DFT results

Si2CN4 (Aea2), -1.2% biaxial strain in the (001) plane by GFN1-xTB (tight binding) → energy relative to the unstrained cell 4.147 meV/atom, mean in-plane stress, positive in tension -3.866 GPa